DFT results

With RPBE//rev-vdW-DF2, we obtain for the reaction MoH2Cp2* → MoH2(cyclo[CCHCHCHCH])(Cp)* + H* on Si-terminated tetragonal MoSi2(112) precovered with 7.3 H per nm² (A = 1.65 nm²) (remark: the clean surface's value is doubtful) an energy of the transition state less that on the clean surface, both relative to the gas of -0.02 eV.
With optB88-vdW//rev-vdW-DF2, we obtain for the reaction SiCl4* → SiCl3* + Cl* on Si-terminated PtSi(011) (axes b < a < c) precovered with 3.8 CH3 per nm² (A = 1.58 nm²) (remark: the same calculation in rev-vdW-DF2 missed its lab check on clean surfaces' barriers; the saddle is mainly another motion than the bond's breaking; it binds differently on the clean surface) an energy of the transition state less that on the clean surface, both relative to the gas of -0.19 eV.
Calculations on the reaction Ru(Me-amd)2(CO)2* → Ru(Me-amd)(CO)2* + Me-amd* on Ru(10-15) precovered with 11.8 H per nm² (1.69 nm² cell, Me-amd: N,N'-dimethylacetamidinate) with r²SCAN+rVV10//rev-vdW-DF2 (remark: the same calculation in rev-vdW-DF2 missed its lab check on clean surfaces' barriers; the barrier may be far too high, as the path may not begin at the reactant's lowest pose; the saddle has no imaginary mode on a rigid slab; it binds differently on the clean surface) yield an energy of the transition state less that on the clean surface, both relative to the gas of 1.88 eV.
Calculations on the reaction MoO2Cl2* → MoO2Cl* + Cl* on Si-terminated Mo3Si(110) precovered with 11.8 O per nm² (1.35 nm² cell) with rev-vdW-DF2 (remark: this method missed its lab check on clean surfaces' barriers; the layer has a lower arrangement that the search missed; the surface itself rearranges; the layer rearranges into a higher form than its reference, and a lower one may exist) yield an energy of the transition state less that on the clean surface, both relative to the gas of 1.91 eV.
Calculations on the bond scission HCHO(a) → HCO(a) + H(a) on Mo(110) with an ethylbenzene adlayer of 1.7 molecules/nm² (1.75 nm² cell, PhEt: ethylbenzene) with r²SCAN+rVV10//rev-vdW-DF2 (remark: the same calculation in rev-vdW-DF2 missed its lab check on clean surfaces' barriers; the search may have missed a lower arrangement of the layer; the clean surface's cell may differ in width) yield an energy of the transition state less that on the clean surface, both relative to the gas of 0.00 eV.
With optB88-vdW//rev-vdW-DF2, we obtain for RhF6* → RhF5* + F* on Rh(111) already carrying 9.9 × 10¹⁴ H adatoms/cm² (A = 1.01 nm²) (remark: the same calculation in rev-vdW-DF2 missed its lab check on clean surfaces' barriers; it binds differently on the clean surface) an energy of the transition state less that on the clean surface, both relative to the gas of 0.50 eV.
Calculations on the formation of SiH2N(CH3)2* and H* from SiH3N(CH3)2* on the Ni/Si-terminated NiSi(111) slab with N(CH3)2 preadsorbed at a surface density of 3.5 nm⁻² (A = 1.16 nm²) with r²SCAN+rVV10//rev-vdW-DF2 (remark: the same calculation in rev-vdW-DF2 missed its lab check on clean surfaces' barriers; the barrier may be far too high, as the path may not begin at the reactant's lowest pose; getting through the layer probably has a higher barrier; it binds differently on the clean surface; the clean surface's value is doubtful) yield an energy of the transition state less that on the clean surface, both relative to the gas of 1.14 eV.
With rev-vdW-DF2, we obtain for the reaction TiCpCl3* → Ti(cyclo[CCHCHCHCH])Cl3* + H* on Al-terminated Al3Ti(110) precovered with 2.9 CH3CH(CH2)CH3 per nm² (A = 1.4 nm²) (remark: this method missed its lab check on clean surfaces' barriers; the layer rearranges into a higher form than its reference, and a lower one may exist; the search may have missed a lower arrangement of the layer) an energy of the transition state less that on the clean surface, both relative to the gas of 0.17 eV.
With RPBE//rev-vdW-DF2, we obtain for the decomposition Si3H8* → SiH3SiH2* + SiH3* at 0.6 iPr-dad nm⁻² precoverage on Co/Si-terminated CoSi(100) (1.56 nm² cell, iPr-dad: 1,4-diisopropyl-1,4-diazabutadiene) (remark: the clean surface's value is doubtful; the clean surface's cell may differ in width) an energy of the transition state less that on the clean surface, both relative to the gas of 0.26 eV.
Calculations on the reaction Ti(CH3)Cl3* → Ti(CH2)Cl3* + H* on Al-terminated γ-TiAl(110) precovered with 8.8 CH3 per nm² (A = 1.37 nm²) with rev-vdW-DF2 (remark: this method missed its lab check on clean surfaces' barriers; the layer has a lower arrangement that the search missed; the surface itself rearranges; the search may have missed a lower arrangement of the layer; may include a further rebuilding of the surface; the layer is metastable; only an estimate, as no saddle converged) yield an energy of the transition state less that on the clean surface, both relative to the gas of 1.07 eV.
With r²SCAN+rVV10//rev-vdW-DF2, we obtain for the reaction CH3OH* → CH3O* + H* on Ir(111) precovered with 2.5 Me-amd per nm² (1.61 nm² cell, Me-amd: N,N'-dimethylacetamidinate) (remark: the same calculation in rev-vdW-DF2 missed its lab check on clean surfaces' barriers; it binds differently on the clean surface; the clean surface's cell may differ in width) an energy of the transition state less that on the clean surface, both relative to the gas of 0.00 eV.
With RPBE//rev-vdW-DF2, we obtain for the reaction AlH3(N(CH3)3)* → AlH3* + N(CH3)3* on Al-terminated θ-CuAl2(001) precovered with 1.1 iPr-amd per nm² (1.83 nm² cell, iPr-amd: N,N'-diisopropylacetamidinate) (remark: the clean surface's cell may differ in width) an energy of the transition state less that on the clean surface, both relative to the gas of 0.81 eV.
With optB88-vdW//rev-vdW-DF2, we obtain for the elementary step SiH3CH3* → CH3* + SiH3* on the Si-terminated tetragonal WSi2(112) slab bearing 12.9 O per nm² (A = 1.24 nm²) (remark: the same calculation in rev-vdW-DF2 missed its lab check on clean surfaces' barriers; the surface itself rearranges; the layer rearranges into a higher form than its reference, and a lower one may exist; may include a further rebuilding of the surface; it binds differently on the clean surface) an energy of the transition state less that on the clean surface, both relative to the gas of 1.86 eV.
With optB88-vdW//rev-vdW-DF2, we obtain for the reaction H2* → 2 H* on Al/Sc-terminated Al3Sc(111) precovered with 8.6 CH3 per nm² (1.16 nm² cell) (remark: the same calculation in rev-vdW-DF2 missed its lab check on clean surfaces' barriers; it binds differently on the clean surface) an energy of the transition state less that on the clean surface, both relative to the gas of 0.32 eV.
With RPBE//rev-vdW-DF2, we obtain for the elementary step C2H5* → C2H4* + H* on the Si-terminated (111) surface of NiSi2 at a preadsorbed Si coverage of 15.6 nm⁻² (A = 1.15 nm²) (remark: the barrier may be too high, as the path starts above the reactants' lowest state; the surface itself rearranges) an energy of the transition state less that on the clean surface, both relative to the gas of 0.42 eV.
With optB88-vdW//rev-vdW-DF2, we obtain for the surface reaction TaI5_ad → TaI4_ad + I_ad on Si-terminated TaSi2(10-12) in the presence of 13.8 coadsorbed H per nm² (A = 1.53 nm²) (remark: the same calculation in rev-vdW-DF2 missed its lab check on clean surfaces' barriers; the surface itself rearranges; the layer rearranges into a higher form than its reference, and a lower one may exist; the clean surface was searched harder than the layer; it binds differently on the clean surface; the clean surface's value is doubtful) an energy of the transition state less that on the clean surface, both relative to the gas of 2.23 eV.
Calculations on the reaction Co(tmeda)Cl2* → Co(CH3N(CH3)CH2CHN(CH3)CH3)Cl2* + H* on Si-terminated CoSi2(111) precovered with 6.1 I per nm² (1.49 nm² cell, tmeda: tetramethylethylenediamine) with rev-vdW-DF2 (remark: this method missed its lab check on clean surfaces' barriers; the barrier may be too high, as the path starts above the reactants' lowest state; the layer rearranges into a higher form than its reference, and a lower one may exist; the search may have missed a lower arrangement of the layer; the clean surface was searched harder than the layer; it binds differently on the clean surface; the clean surface's value is doubtful) yield an energy of the transition state less that on the clean surface, both relative to the gas of 3.53 eV.
Calculations on the elementary step SiH2I2* → SiHI2* + H* on RuSi(110) (CsCl structure, Ru/Si termination) precovered with 5.1 I nm⁻² (A = 0.97 nm²) with r²SCAN+rVV10//rev-vdW-DF2 (remark: the same calculation in rev-vdW-DF2 missed its lab check on clean surfaces' barriers; it binds differently on the clean surface; the clean surface's value is doubtful) yield an energy of the transition state less that on the clean surface, both relative to the gas of 1.83 eV.
With RPBE//rev-vdW-DF2, we obtain for the reaction Ni(iPr-amd)2* → Ni(CH3CH(CH3)NC(CH3)NC(CH3)CH3)(iPr-amd)* + H* on Al/Ni-terminated NiAl(110) precovered with 8.5 H per nm² (1.64 nm² cell, iPr-amd: N,N'-diisopropylacetamidinate) (remark: the barrier may be far too high, as the path may not begin at the reactant's lowest pose; the surface itself rearranges; the clean surface was searched harder than the layer) an energy of the transition state less that on the clean surface, both relative to the gas of -0.01 eV.
With r²SCAN+rVV10//rev-vdW-DF2, we obtain for *Ta(CH3)3Cl2 decomposition to *Ta(CH3)2Cl2 + *CH3 over the Al-terminated (110) facet of Al3Ta already covered by 17.9 Ta adatoms per nm² (A = 1.4 nm²) (remark: the same calculation in rev-vdW-DF2 missed its lab check on clean surfaces' barriers; it binds differently on the clean surface; DFT didn't follow the whole path; the clean surface's value is doubtful; further bonds break past the saddle) an energy of the transition state less that on the clean surface, both relative to the gas of -5.81 eV.
With optB88-vdW//rev-vdW-DF2, we obtain for the surface reaction SiH4_ad → SiH3_ad + H_ad on Si-terminated NbSi2(10-12) in the presence of 16.3 coadsorbed F per nm² (A = 1.53 nm²) (remark: the same calculation in rev-vdW-DF2 missed its lab check on clean surfaces' barriers; the layer has a lower arrangement that the search missed; the surface itself rearranges; the layer rearranges into a higher form than its reference, and a lower one may exist; may include a further rebuilding of the surface; it binds differently on the clean surface) an energy of the transition state less that on the clean surface, both relative to the gas of 2.00 eV.
With rev-vdW-DF2, we obtain for the reaction Ru(chd)(CO)3* → Ru(cyclo[CH2CHCHCHCHCH])(CO)3* + H* on Al-terminated RuAl(100) precovered with 1.9 CH3CH(CH2)CH3 per nm² (1.61 nm² cell, chd: 1,3-cyclohexadiene) (remark: this method missed its lab check on clean surfaces' barriers; it binds differently on the clean surface) an energy of the transition state less that on the clean surface, both relative to the gas of 0.23 eV.
With RPBE//rev-vdW-DF2, we obtain for the reaction SiH2I2* → SiH2I* + I* on Si-terminated MnP-type RhSi(011) (axes b < a < c) precovered with 10.1 F per nm² (1.58 nm² cell) (remark: the layer has a lower arrangement that the search missed; the barrier may be too high, as the path starts above the reactants' lowest state; the surface itself rearranges; counts from the reactant's rearranged layer; the top may be too high, as its layer is in a higher form than the reactant's; may include a further rebuilding of the surface; the clean surface's value is doubtful) an energy of the transition state less that on the clean surface, both relative to the gas of 3.08 eV.
Calculations on the reaction Co(CO)3(NO)* → Co(CO)2(NO)* + CO* on Al/Co-terminated CoAl(110) precovered with 2.2 CH3CH(CH2)CH3 per nm² (A = 0.91 nm²) with RPBE//rev-vdW-DF2 (remark: the saddle is mainly another motion than the bond's breaking; the clean surface's value is doubtful; it binds differently on the clean surface; the top lies below the separated reactants or products) yield an energy of the transition state less that on the clean surface, both relative to the gas of 0.32 eV.